{"formula": "SnS (tin(II) sulfide)", "sg": "P6_3mc, no. 186", "case": "under an applied pressure of 1.5 GPa", "xc": "RPA@r2SCAN", "remark": "doubtful: it includes the strain energy of another functional's geometry", "enthalpy relative to the rock-salt phase [meV per atom]": 226.8}
{"formula": "GeSe", "sg": "F-43m", "case": "at 2 GPa", "xc": "N12", "remark": "doubtful: it includes the strain energy of another functional's geometry", "enthalpy relative to the rock-salt phase [meV per atom]": 332.6}